First-principles data

Crystal, Space group, System, Functional, Remark, Formation energy [eV]
NiB, C2/c, "neutral H interstitial, 32-atom cell, B-rich", hybrid DFT (HSE06), doubtful: it includes the strain energy of another functional's geometry, 1.08
Cd2HgZnS4, I-4, "neutral S interstitial, 32-atom cell, from the pure elements", PET-OMat-S (machine-learned potential), -, 1.54